HSE06@PBE run on SnGeSeTe [P21/m, no. 11], two-dimensional crystal, 1L (remark: doubtful) finished: ionization energy = 4.35 eV
HSE06@PBE run on GeSiO4 [Cmmm], (010) surface, 12.3 Å film finished: ionization energy = 9.13 eV
HSE06@PBE run on wurtzite MgO [P63mc], (10-10) surface, 11.4 Å film finished: ionization energy = 6.73 eV [observed: MgO (Fm-3m): ionisation energy = 9.1 eV (UPS)]
r2SCAN run on CdHgTe2 [R3m, no. 160], (11-20) surface, 9.4 Å thick finished: ionization energy = 5.34 eV
HSE06@PBE run on W2SeTe3 [C2/m, no. 12], two-dimensional crystal, 2 monolayers finished: ionization energy = 4.94 eV
HSE06@PBE run on stishovite (SiO2) [P42/mnm], (001) surface, 4.0 Å film finished: ionization energy = 8.42 eV [observed: SiO2 (amorphous): ionisation energy = 9.4 eV]
PBE run on GeC5Si2 [Cm, no. 8], (010) surface, 6.0 Å thick finished: ionization energy = 5.14 eV
r2SCAN run on cubic dipotassium hexabromoplatinate [Fm-3m, no. 225], (111) surface, 17.3 Å thick finished: ionization energy = 6.52 eV
PBE+D2 run on Al2CS [R3m, no. 160], (11-20) surface, 13.8 Å thick finished: ionization energy = 4.74 eV
PBE run on HfPtS2Se2 [Imm2, no. 44], (110) surface, 10.6 Å thick finished: ionization energy = 5.60 eV
PBEsol+D3(BJ) run on Si5C [I-4m2, no. 119], (100) surface, d_slab = 7.1 Å, hydrogen termination finished: ionization energy = 4.07 eV
PBE run on ditantalum pentoxide [Cmmm, no. 65], (010) surface, 6.6 Å thick finished: ionization energy = 5.61 eV